DFT results

Task: estimate the r2SCAN+rVV10 result for a single Mo adatom on one layer of pseudomorphic Nb on Ta(110) (remark: not checked against measurements; the added element's arrangement is assumed).
Answer: E_d (hopping, easiest direction) 0.423 eV

Task: estimate the DFT (PBEsol) result for an individual Ru adatom on top of the second pseudomorphic Ru layer on Ir(111) (remark: not checked against measurements; the added element's arrangement is assumed).
Answer: E_d (hopping, easiest direction) 0.641 eV

Q: What does r2SCAN+rVV10 give for a single Cu adatom on the Mo_0.75Ir_0.25 top layer of Mo(110) (remark: not checked against measurements; the added element's arrangement is assumed)?
A: The E_d (hopping, easiest direction) is 0.462 eV.

Task: estimate the DFT (PBEsol) result for a single Ru adatom on the Cu_0.75Au_0.25 top layer of Cu(111) (remark: not checked against measurements; the added element's arrangement is assumed).
Answer: E_d (hopping, easiest direction) 0.305 eV

Task: estimate the r2SCAN+rVV10 result for a single Cu adatom on the W_0.75Cr_0.25 top layer of W(110) (remark: not checked against measurements; the slab's magnetism may be an artefact; the added element's arrangement is assumed).
Answer: E_d (hopping, easiest direction) 0.342 eV

Task: estimate the DFT (PBEsol) result for a single Mo adatom on two layers of pseudomorphic Pd on Ru(0001) (remark: not checked against measurements; functionals disagree on its spin; the added element's arrangement is assumed).
Answer: E_d (hopping, easiest direction) 0.059 eV

Q: What does RPBE give for a single W atom adsorbed on TiN(111) with a complete O overlayer at the bulk-continuation N sites (remark: the same calculation in r2SCAN+rVV10 missed its lab check on barriers; an idealized termination)?
A: The E_d (hopping, easiest direction) is 1.285 eV.

Q: What does rev-vdW-DF2 give for a single aluminum adatom on a bare RuAl(110) surface (remark: the same calculation in r2SCAN+rVV10 missed its lab check on barriers)?
A: The E_d (hopping, easiest direction) is 0.742 eV and the hopping diffusion barrier along the second easiest direction is 0.966 eV.

Task: estimate the rev-vdW-DF2 result for a single Ru atom adsorbed on clean WC(0001) with W as the outermost layer (remark: the same calculation in r2SCAN+rVV10 missed its lab check on barriers).
Answer: E_d (hopping, easiest direction) 0.673 eV

Task: estimate the r2SCAN+rVV10 in VASP result for a single W atom adsorbed on monolayer WS2 (remark: this method missed its lab check on barriers; the adatom is metastable, as it's lower once it enters or rearranges the surface).
Answer: E_d (hopping, easiest direction) 0.355 eV